Calculated properties

Ca<sub>2</sub>FeCrO<sub>5</sub> (No. 62)
functional: HSE06
calculated band gap: 2.99 eV

C<sub>14</sub>H<sub>20</sub>N<sub>2</sub>O (No. 2)
functional: r2SCAN+rVV10
calculated band gap: 4.11 eV

LiBaGaN<sub>2</sub> (No. 12)
functional: r2SCAN
calculated band gap: 1.25 eV

LiTb5Sn3 (P63/mcm)
functional: r2SCAN
remark: 4f levels left out
calculated band gap: 0.00 eV

LiMnCrF<sub>6</sub> (No. 163)
functional: r2SCAN+U
calculated band gap: 3.53 eV

Ba<sub>2</sub>PoO<sub>4</sub> (No. 139)
functional: HSE06
calculated band gap: 0.92 eV

CsAgH<sub>2</sub>I<sub>4</sub> (No. 23)
functional: HSE06
calculated band gap: 4.10 eV

Li<sub>2</sub>Fe<sub>2</sub>TiO<sub>5</sub> (No. 1)
functional: HSE06
calculated band gap: 2.10 eV

Pd2Br5Cl (Amm2)
functional: HSE06
calculated band gap: 0.00 eV

ZnAu<sub>2</sub>O<sub>4</sub> (No. 88)
functional: HSE06
calculated band gap: 2.82 eV

BiHP4O12 (P-1)
functional: HSE06
calculated band gap: 6.69 eV

Sr<sub>2</sub>Zn<sub>3</sub>Al (No. 8)
functional: r2SCAN
calculated band gap: 0.00 eV